{"compound": "Ta(NMe2)5 adsorbed on bare Cu2O(111)", "system": "coverage 0.81 per nm², intact", "method": "ωB97M-V//r²SCAN+rVV10", "remark": "not checked against measurements", "Ead (negative values indicate attraction to the surface) [eV]": -2.66}
{"compound": "SiH₂Cl₂/GaAs(110)-(OH,H) with one OH on every top Ga and one H on every top As", "system": "coverage 0.74 per nm², intact", "method": "RPBE-D3//r²SCAN+rVV10", "remark": "not checked against measurements; the surface is metastable, as it has a lower form; at best metastable, as a reacted form is lower in r2SCAN+rVV10", "Ead (negative values indicate attraction to the surface) [eV]": -0.48}
{"compound": "SiH3CH3 adsorbed on Ni/Si-terminated NiSi(111) precovered with 0.6 iPr-dad per nm²", "system": "1.54 nm² cell, iPr-dad: 1,4-diisopropyl-1,4-diazabutadiene", "method": "r²SCAN+rVV10//rev-vdW-DF2", "remark": "the same calculation in rev-vdW-DF2 missed its lab check on clean surfaces; an adsorbed state may be short-lived", "adsorption energy, with more negative values meaning stronger binding [eV]": -0.39}
{"compound": "N₂H₄ adsorbed on the Ru(0001) surface precovered with 5.9 × 10^14 CH₃/cm²", "system": "1.02 nm² cell", "method": "rev-vdW-DF2", "remark": "this method missed its lab check on clean surfaces", "adsorption energy, with more negative values meaning stronger binding [eV]": -1.26, "ΔΔE_ads vs. clean surface (positive = weaker binding) [eV]": 0.48}
{"compound": "atomic Cl adsorbed on Al-terminated RuAl(100) precovered with 5.6 Cl per nm²", "system": "1.07 nm² cell", "method": "RPBE//rev-vdW-DF2", "remark": "the same calculation in rev-vdW-DF2 missed its lab check on clean surfaces; the search may have missed a lower arrangement of the layer", "adsorption energy, with more negative values meaning stronger binding [eV]": -3.21, "ΔΔE_ads vs. clean surface (positive = weaker binding) [eV]": 0.71}
{"compound": "Ti(C6H6)2 adsorbed on Si/Ti-terminated C54-TiSi2(131) (axes a < b < c)", "method": "optB88-vdW//rev-vdW-DF2", "remark": "the same calculation in rev-vdW-DF2 missed its lab check", "adsorption energy, with more negative values meaning stronger binding [eV]": -1.49, "formation energy referenced to solid Ti and gas-phase CH₄ and H₂ [eV]": 11.02}
{"compound": "SiH3(NMe2) adsorbed on fluorinated bixbyite Y2O3(111), with 9.3 F per nm²", "system": "coverage 0.52 per nm², intact", "method": "r²SCAN+rVV10", "remark": "not checked against measurements; one of several forms of this termination", "Ead (negative values indicate attraction to the surface) [eV]": -1.16}
{"compound": "HNMe2 adsorbed on amorphous Si3N4 with 4.3 F and 4.3 NH per nm²", "system": "coverage 0.86 per nm², intact", "method": "ωB97M-V//r²SCAN+rVV10", "remark": "not checked against measurements; one small patch, and a learned potential made the glass; the surface is metastable, as it has a lower form", "Ead (negative values indicate attraction to the surface) [eV]": -1.07}
{"compound": "ZrCl4 adsorbed on hydroxylated α-Al2O3(0001), with 5.1 terminal OH and 5.1 bridging OH per nm²", "system": "coverage 0.73 per nm², intact", "method": "RPBE-D3//r²SCAN+rVV10", "remark": "not checked against measurements; a bond of the surface opens", "Ead (negative values indicate attraction to the surface) [eV]": -1.55}
{"compound": "N₂H₄ on the monoclinic HfO₂(1̄11) facet, hydroxylated with 2.3 terminal and 2.3 bridging OH per nm² and carrying 2.3 H₂O per nm²", "system": "coverage 0.76 per nm², intact", "method": "RPBE-D3//r²SCAN+rVV10", "remark": "not checked against measurements", "Ead (negative values indicate attraction to the surface) [eV]": -1.26}
{"compound": "Al(CH₃)₂Cl on Al/Sc-terminated Al₃Sc(111) with 8.6 preadsorbed CH₃ per nm²", "system": "1.16 nm² cell", "method": "RPBE//rev-vdW-DF2", "remark": "the same calculation in rev-vdW-DF2 missed its lab check on clean surfaces", "adsorption energy, with more negative values meaning stronger binding [eV]": 0.20}
{"compound": "SiI₂ adsorbed on Si-terminated Mo₃Si(110) precovered with 14.8 N per nm²", "system": "1.35 nm² cell", "method": "r²SCAN+rVV10//rev-vdW-DF2", "remark": "the same calculation in rev-vdW-DF2 missed its lab check on clean surfaces; the surface itself rearranges; the layer rearranges into a lower form than its reference; the layer has a lower arrangement that the search missed; may include a further rebuilding of the surface", "adsorption energy, with more negative values meaning stronger binding [eV]": -0.96}
{"compound": "SiCl₄ on Si-precovered (11.8 nm⁻²), Si-terminated TaSi₂(101̄2)", "system": "1.53 nm² cell", "method": "optB88-vdW//rev-vdW-DF2", "remark": "the same calculation in rev-vdW-DF2 missed its lab check on clean surfaces", "adsorption energy, with more negative values meaning stronger binding [eV]": -0.61, "ΔΔE_ads vs. clean surface (positive = weaker binding) [eV]": -0.09}
{"compound": "AlH₂(acac) adsorbate on Pt(111)", "system": "acac: acetylacetonate", "method": "r²SCAN+rVV10//rev-vdW-DF2", "remark": "the same calculation in rev-vdW-DF2 missed its lab check", "adsorption energy, with more negative values meaning stronger binding [eV]": -0.62, "energy of formation from Al(s), CH₄(g), H₂O(g) and H₂(g) [eV]": 4.31}
{"compound": "Sn(NMe2)4 adsorbed on bare rutile TiO2(110)", "system": "coverage 0.87 per nm², intact", "method": "RPBE-D3//r²SCAN+rVV10", "remark": "not checked against measurements; depends on the slab's thickness; at best metastable, as a reacted form is lower in r2SCAN+rVV10", "Ead (negative values indicate attraction to the surface) [eV]": -1.90}
{"compound": "MoCl₄(ads) on Si-terminated t-MoSi₂(112) with preadsorbed Si (16.9 nm⁻²)", "system": "1.24 nm² cell", "method": "r²SCAN+rVV10//rev-vdW-DF2", "remark": "the same calculation in rev-vdW-DF2 missed its lab check on clean surfaces; the surface itself rearranges; the layer rearranges into a lower form than its reference; the layer has a lower arrangement that the search missed", "adsorption energy, with more negative values meaning stronger binding [eV]": -2.79}